r²SCAN gives an O atom (bonded to 3 Ga; to 4 Ga without the defect; 1.96 Å from the defect) at interstitial H (charge -1; as a hydroxyl; nearest metals Zn at 2.2 Å, Zn at 2.5 Å, Ga at 2.5 Å, Ga at 2.7 Å and Ga at 2.7 Å) in amorphous Ga-Zn-O with Ga:Zn = 2:1 (remark: such values missed their lab check; a learned potential made the glass; the structure isn't a minimum in HSE06; metals trap two of the electrons; includes a lasting rearrangement of the glass) a ¹⁷O C_Q of 4.13 MHz and a ηQ of 0.47. r²SCAN+rVV10 on r²SCAN geometries gives an Ru atom dissolved interstitially in amorphous GeO2 (mean over cells' lowest sites) (remark: not checked against measurements; a learned potential made the glass) a (3+/2+) charge transition level above the VBM of 0.72 eV, a (2+/+) charge transition level above the VBM of 1.58 eV, a (+/0) charge transition level above the VBM of 2.49 eV and a (0/-) charge transition level above the VBM of 3.19 eV. r²SCAN ΔSCF on r²SCAN+rVV10 geometries predicts that a C atom (bonded to H and 2 C; one of 5 alike) of intact adsorbed aniline on amorphous Al2O3 with 7.2 OH per nm² (coverage 0.90 per nm²) (remark: not checked against measurements; one small patch, and a learned potential made the glass; the surface is metastable, as it has a lower form) has a core-electron binding-energy shift of C 1s relative to C bonded to H and 2 C in aniline vapour, averaged over 5 such atoms of 0.28 eV, an initial-state part of the C 1s shift (relative to C bonded to H and 2 C in gaseous aniline, a mean over 5 such atoms) of 1.12 eV and a final-state (screening) part of the C 1s shift (relative to C bonded to H and 2 C in gaseous aniline, a mean over 5 such atoms) of -0.84 eV. r²SCAN predicts that an O atom (bonded to 3 Ga; 3.48 Å from the defect) at an O vacancy holding one H (charge +1; as H on metal; the missing O was bonded to 3 Ga; nearest metals Ga at 1.9 Å, Ga at 2.2 Å, Ga at 2.2 Å, Ga at 3.2 Å and Ga at 3.4 Å) in amorphous Ga2O3 (remark: not checked against measurements; a learned potential made the glass; without the cell's charged background, about 0.2 eV higher per unit of positive charge; with the core hole its sign may differ) has an initial-state oxygen 1s core-electron binding energy minus its mean value in the film without defects of -0.01 eV and a ΔEB(O 1s, initial state) with respect to the same site in the defect-free cell of 0.15 eV. PBEsol on HSE06 geometries gives Ta replacing Zr next to Y replacing Zr in monoclinic ZrO2 (P2_1/c) (charge -1, spin 1/2, about C1 symmetry, nucleus: Ta with 7 O at 2.01 to 2.24 Å, part of the defect and with the most spin) (remark: transition-metal guests' couplings missed their lab check; much of the isotropic part may be the PAW potential's error; the PAW potential made test molecules' isotropic parts too large; the orbital term is left out, and may be large; the isotropic part lacks core polarization) an isotropic hyperfine coupling constant of ¹⁸¹Ta of -223 MHz. r²SCAN with a full core hole predicts that an O atom (neighbours Ga at 2.07 Å (which has 4 O), In at 2.16 Å (4 O), In at 2.18 Å (5 O), Zn at 2.18 Å (5 O); 2.15 Å from the defect) at an O vacancy (charge 0; the missing O was bonded to 2 In and 1 Ga; nearest metals In at 1.6 Å, Ga at 1.7 Å, In at 2.4 Å, Zn at 3.3 Å and In at 3.6 Å) in amorphous In-Ga-Zn-O (In:Ga:Zn = 5:1:6) (1 eV broadening, energy scale calibrated to ZnO's measured peak) (remark: such values missed their lab check; a learned potential made the glass; it may ionize in a larger cell) has a rising-edge energy at 0.25 Mb in the O K-edge absorption spectrum of 531.11 eV, an E_centroid (O K-edge XAS, 528–548 eV) of 538.17 eV, an energy position of peak 1 of 3 in the O K-edge X-ray absorption near-edge structure of 532.6 eV, an energy position of oxygen K-edge XANES peak 2 of 3 of 541.5 eV and a hν at O K-edge XAS peak 3 of 3 of 546.3 eV. transition-state theory with Eckart tunneling on ωB97M-V//ωB97X-D3(BJ) gives the gas-phase abstraction InCl3 + GeH3 → InCl2 + GeH3Cl (remark: overstated, as the saddle lies below the reactants) a log10 of the reaction efficiency k/k_coll at 100 °C in the high-pressure limit of -3.5, a log10 of the reaction efficiency k/k_coll at 200 °C in the high-pressure limit of -3.6, a log10 of the reaction efficiency k/k_coll at 300 °C in the high-pressure limit of -3.6 and a log10 of the reaction efficiency k/k_coll at 400 °C in the high-pressure limit of -3.6. GGA-PBEsol gives Li diffusion along the coincidence interface of Rh(111) with Al-terminated α-Al2O3(0001) (matched at 3:1 surface cells, rotated by 30°, Al2O3 strained by -2.2% and -2.2%) (remark: the same calculation in r2SCAN missed its lab check; an idealized interface; the cell's two interfaces act on each other across the thin layer) a relative energy of substitutional Li, referenced to the most stable Li state there of 0.19 eV, an energy of the Li_Rh–v_Rh pair above the most favourable Li configuration there of 0.59 eV and a relative stability of the Li interstitial/interstitialcy (energy above the lowest-energy Li state there) of 0.00 eV.